With r²SCAN-D4//ωB97X-D3(BJ), we obtain for the gas-phase ion-pair formation e⁻ + AsH2(hmds) → AsH(hmds)⁺ + H⁻ + e⁻ (hmds: bis(trimethylsilyl)amido) (remark: not checked against measurements) a thermochemical threshold energy at 0 K of 8.75 eV.
Calculations on a hydroxyl's O at interstitial H (charge -1; with two electrons trapped on metals) in amorphous-phase In2O3 with HSE06 ΔSCF on r²SCAN geometries (remark: a learned potential made the glass; without the cell's charged background, about 0.2 eV higher per unit of positive charge; most sites may ionize in a larger cell; some sites aren't minima in HSE06; most sites include a lasting rearrangement of the glass; most sites are probably less stable than at charge +1) yield a core-level O 1s binding-energy shift (relative to its element's mean in the defect-free film, mean over 35 sites) of 1.20 eV, a core-level O 1s binding-energy shift (relative to its element's mean in the defect-free film, lowest of 35 sites) of 0.44 eV, a core-level O 1s binding-energy shift (relative to its element's mean in the defect-free film, highest of 35 sites) of 1.95 eV, a core-level O 1s binding-energy shift (relative to its element's mean in the defect-free film, mean over the 4 sites where it's bonded to 2 In) of 1.17 eV and a core-level O 1s binding-energy shift (relative to its element's mean in the defect-free film, mean over the 30 sites where it's bonded to 3 In) of 1.20 eV.
Calculations on the gas-phase reaction Nb(CH3)3Cl2 + HI → Nb(CH3)3ClI + HCl with ωB97X-D3(BJ) yield an activation entropy at 298 K and 1 bar (from separated reactants, singlet path) of -161.3 J/(mol K) and a zero-point contribution to the activation enthalpy (from separated reactants, singlet path) of 4.2 kJ/mol.
With ωB97M-V/SMD//B3LYP-D4 with no outer waters and a literature proton hydration energy, we obtain for the dissociation of aqueous [Pt(C2O4)(H2O)2] into H⁺ and [Pt(C2O4)(OH)(H2O)]⁻ (ligand, in any protonation state: oxalate) (remark: this method missed its lab check; the method's mean absolute error on like measurements is 4.1 log units) a pKa at 25 °C of 2.5 and a standard Gibbs energy of reaction at 25 °C of 14.3 kJ/mol.